compound & symmetry & method & remark & energy of mixing from Ga6AsP5 and Al6AsP5 in the R3 structure [meV/atom] \\
\hline
Al4Ga2AsP5 & P1 & DFT-HSE06 & doubtful: it includes the strain energy of another functional's geometry & 2.856 \\